First-principles data

| Compound | Symmetry | Method | Total magnetic moment per atom [Bohr magnetons per atom] |
|---|---|---|---|
| Mg$_3$TeSe$_2$ | No. 44 | r2SCAN+rVV10 | 0.00 |
| U2O3(AsO4)(PO4) | I-4m2 | r2SCAN meta-GGA | 0.00 |
| LiAcTeF$_2$ | No. 164 | HSE06 hybrid DFT | 0.00 |
| K$_2$NaInF$_6$ | No. 225 | PBE0 | 0.00 |
| MnCl | No. 166 | r2SCAN+U+rVV10 | 0.00 |
| Mn3Cu3GeAs2 | Pmmn | r2SCAN meta-GGA | 0.00 |
| Mn$_2$CrCl$_6$ | No. 58 | r2SCAN meta-GGA | 0.00 |
| Fe$_3$RhPd$_2$ | No. 25 | r2SCAN meta-GGA | 1.84 |
| Na$_2$LiAuO$_2$ | No. 69 | r2SCAN meta-GGA | 0.00 |
| YFe$_2$O$_4$ | No. 11 | r2SCAN+U | 0.00 |
| Li3 O4 Rb1 Si1 | P-1 | r2SCAN meta-GGA | 0.00 |
| KMnPdF$_5$ | No. 38 | r2SCAN+U | 0.00 |